DFT results

Within r²SCAN0, ceria (cerium(IV) oxide) (-1% biaxial strain in the (111) plane) is found to have a theoretical band gap of 4.66 eV. Experimentally, unstrained CeO2 (Fm-3m) has a band gap of 3.15 eV.
TlInSeTe [Ima2, no. 46] was studied in DFT-PBE, where its theoretical band gap equals 0.40 eV.
InGa₃Se₃S [P3m1, no. 156] was studied in GW (G₀W₀@PBE), where its theoretical band gap equals 1.52 eV.
Within SCAN, In₂AlN₂Sb [P3m1, no. 156] is found to have a theoretical band gap of 0.00 eV.
Mo₂SSe₂Te [P3m1, no. 156] (+1.5% biaxial strain in the (0001) plane, other dimensions held) was studied in DFT (LDA), where its theoretical band gap equals 0.30 eV.
ZrTi₂N₃ [C2/m, no. 12] (+2.4% biaxial strain in the (010) plane) was studied in TPSS, where its theoretical band gap equals 0.00 eV.
MgCd₅Te₆ [P3m1, no. 156] was studied in DFT-r2SCAN, where its theoretical band gap equals 1.39 eV.
Within optB86b-vdW, W₂Mo₂BP [P2₁, no. 4] is found to have a theoretical band gap of 0.00 eV.
Within PBE0@PBE, KLaTe₂ [R3̄m, no. 166] is found to have a theoretical band gap of 2.85 eV.
BaZrAu₄Al₄ [P4mm, no. 99] (at 6 GPa) was studied in DFT-PBE, where its theoretical band gap equals 0.00 eV.
Within DFT-PBE, Sn₂Ge₃Si₃ [Cm, no. 8] (+1.6% uniaxial strain along [001], other dimensions held) is found to have a theoretical band gap of 0.00 eV.
YF3 [Pnma] (+4.5% biaxial strain in the (001) plane) was studied in mBJ, where its theoretical band gap equals 8.77 eV.